crystal; space group; case; theory; remark; result
a shorted capacitor of tetragonal (P4mm) KNbO3 (001) between SrO-ended SrRuO3(001) electrodes; -; 17 cation planes thick, ending in NbO2, cubic perovskite SrRuO3 strained to fit the film, abrupt single-domain model; PBEsol on r2SCAN+rVV10 geometries; "the same calculation in r2SCAN+rVV10 missed its lab check; carriers spilled into the film in r2SCAN+rVV10, so barriers and fields reflect a pinned band edge, not the interface; includes any change in the interface's bonding"; ΔΦ_B for electrons (P away from electrode − P toward electrode) 0.53 eV
gas-phase ion-pair formation e⁻ + CH2OMe → OCH3⁺ (rearranged) + CH2⁻ + e⁻; -; parent molecule: methoxymethyl radical; r2SCAN-D4//ωB97X-D3(BJ); not checked against measurements; thermochemical threshold E_th(0 K) 10.81 eV
(101) surface of α-cristobalite SiO2 with 4.9 Q³ silanols/nm²; -; band of the Hf-Cl stretch of Cl bonded to Hf (one mode per cell) at the reacting site after the step O-HfCl3* + H2O → O-HfCl2(OH)* + HCl (earlier: HfCl4 binds at O-H and loses Cl as HCl), 1.6 nm² cell; DFT (PBEsol); the product may have lower forms; mean bond distance of the stretching bonds 2.332 angstrom
gas-phase reaction Ti(NMe2)2(OiPr)2 → Ti(NMe2)(OiPr)2 + NMe2; -; -; PBE0-D3(BJ); not checked against measurements; "ΔH_diss(298 K) of the bond 292.2 kJ/mol; reaction entropy change at 298 K, 1 bar 201 J/(mol K)"
amorphous Si3N4 with 4.3×10¹⁴ cm⁻² NH2 and 4.3×10¹⁴ cm⁻² NH; -; "reaction [C2H3O2]* + Mo(MeCp)(CO)2(NO) → [C2H3O2]Mo(MeCp)(CO)(NO)* + CO (Mo(MeCp)(CO)2(NO) = dicarbonyl(methylcyclopentadienyl)(nitrosyl)molybdenum) at a full inhibitor layer of acetic acid (bound by AcOH + NH2* → C2H3O2* + NH3; 4.3 per nm²), 1.16 nm² cell"; HSE06-D3(BJ)//r2SCAN+rVV10; "not checked against measurements; an unconfirmed saddle; its edge-sharing tetrahedra may be unusually reactive; one patch of a glass that a learned potential made; the slab has a lower form"; "apparent activation energy relative to the separated reactants 1.17 eV; energy barrier with respect to the adsorbed state 2.04 eV"
H-covered Ge(001)-2×1, with its top layer of Si; -; "band of the Si-H stretch of SiH2 bonded to two Ge (4 modes per cell) at the reacting site before the step H* + H* → H2(g) (with both atoms from the first of two neighbouring top atoms that aren't dimerised (SiH-H and SiH-H); each site atom also has an outer H), 2.6 nm² cell"; rev-vdW-DF2; not checked against measurements; infrared intensity I_⊥ (per cell, field perpendicular to the surface plane) 31 km/mol
reduced-density amorphous InGaZnO4 (ρ = 5.24 g cm⁻³); -; "O atom (of a hydroxyl; neighbours Ga at 2.00 Å (which has 5 O), In at 2.16 Å (5 O); H at 0.974 Å; 0.97 Å from the defect) at interstitial H (charge -1; as a hydroxyl; nearest metals Ga at 2.5 Å, Ga at 2.7 Å, In at 2.7 Å, Ga at 3.3 Å and Zn at 3.3 Å)"; LAK ΔSCF on r2SCAN geometries; "a learned potential made the glass; metals trap two of the electrons, and in HSE06 such forms are almost never as stable as charge +1; includes a lasting rearrangement of the glass; without the cell's charged background, about 0.2 eV higher per unit of positive charge"; O 1s chemical shift in binding energy, referenced to the average of all O sites in the defect-free film 0.56 eV
Al(C2H5)2(hfac) adsorbed on Al-terminated θ-CuAl2(001); -; hfac: hexafluoroacetylacetonate; detailed balance with unit sticking on rev-vdW-DF2; this method missed its lab check on binding energies; "log10(k_des/s⁻¹) at 200 °C -6.8; log10(k_des/s⁻¹) at 300 °C -2.1; log10(k_des/s⁻¹) at 400 °C 1.2"
Hg + Bi system (two neutral atoms in free space); -; lowest electronic state found, relative to the separate atoms; scalar-relativistic LDA; not checked against measurements; "interatomic potential at 0.45 Å 8500.3 eV; interatomic potential at 0.5 Å 5954.4 eV; interatomic potential at 0.6 Å 3183.5 eV; interatomic potential at 0.7 Å 1826.8 eV; interatomic potential at 0.8 Å 1088.7 eV; interatomic potential at 0.9 Å 670.4 eV"
bulk solid phase of ZrF4; C2/c; etch reaction ZrF4(s) + Hdmae(g) → ZrF3(dmae)(g) + HF(g) (dmae = 2-dimethylaminoethoxide); RPBE//r2SCAN+rVV10; only r2SCAN+rVV10 has a lab check's verdict; energy of the overall reaction per atom removed 0.56 eV
gas-phase dissociative ionization e⁻ + PH2(iPr) → PH(iPr)⁺ (rearranged) + H + 2 e⁻; -; -; CCSD(T)//ωB97X-D3(BJ); not checked against measurements; thermochemical threshold E_th(0 K) 11.26 eV
the gas-phase dissociative ionization e⁻ + GeMeI3 → GeMeI2⁺ + I + 2 e⁻; -; -; r2SCAN-D4//ωB97X-D3(BJ); not checked against measurements; thermochemical threshold E_th(0 K) 9.78 eV